Simulation summary

compound	space group	system	functional	remark	result
cubic TiPbBa₂O₆	Fm3̄m	-	GGA-PBE	doubtful	softest optical mode frequency at q = 0 (negative if unstable) -43.40 1/cm
orthorhombic TaScO₄	Pbcn	-	MACE-MPA-0 (machine-learned potential)	-	softest optical mode frequency at q = 0 (negative if unstable) 78.34 1/cm
ReNbS₄	-	2D sheet, +1.2% biaxial strain in its plane	GGA-PBEsol	-	softest optical mode frequency at q = 0 (negative if unstable) 141.4 1/cm
trigonal FeVC	P3m1	-	SevenNet-0 (machine-learned potential)	-	softest optical mode frequency at q = 0 (negative if unstable) 187.4 1/cm
sphalerite ZnTe	-	+2.4% biaxial strain in the (001) plane, other dimensions held	BLYP+D3	-	softest optical mode frequency at q = 0 (negative if unstable) 162.2 1/cm
cubic CdAgLi₂	F4̄3m	-	PBEsol+D3(BJ)	-	softest optical mode frequency at q = 0 (negative if unstable) 145.0 1/cm
Pb2TiNbO6	P4/mmm	-	PET-OMat-S (machine-learned potential)	-	softest optical mode frequency at q = 0 (negative if unstable) -46.60 1/cm
hexagonal YAgO₂	P6₃/mmc	-1.5% biaxial strain in the (11-20) plane, other dimensions held	GGA-PBEsol	-	softest optical mode frequency at q = 0 (negative if unstable) 16.54 1/cm; direction-averaged optical dielectric constant 5.200; n_avg (long-wavelength limit, mean over directions) 2.280
tetragonal ordered Mo₀.₅W₀.₅O₃	P4/mmm	-	PET-OMat-S (machine-learned potential)	-	softest optical mode frequency at q = 0 (negative if unstable) -314.8 1/cm
GeSSe	P3m1	-	PBE+D3(BJ)	-	softest optical mode frequency at q = 0 (negative if unstable) 143.3 1/cm
orthorhombic ordered CdS₀.₇₅Se₀.₂₅	Pmm2	-0.8% biaxial strain in the (001) plane	MACE-MPA-0 (machine-learned potential)	-	softest optical mode frequency at q = 0 (negative if unstable) 36.13 1/cm
trigonal MnVAsBi	P3m1	-	SevenNet-l3i5 (machine-learned potential)	-	softest optical mode frequency at q = 0 (negative if unstable) 92.42 1/cm